Calculated properties

formula	space group	theory	incompressibility [GPa]
ordered Si$_{0.5}$Ge$_{0.5}$	Fm$\bar{3}$m	GFN1-xTB (tight binding)	110